Q: What does WC give for Co2Ni2AsP (Imma) (remark: doubtful: it includes the strain energy of another functional's geometry)?
A: The alloy formation enthalpy from the P4/nmm parent compounds CoNiP and CoNiAs is 12.84 meV/atom.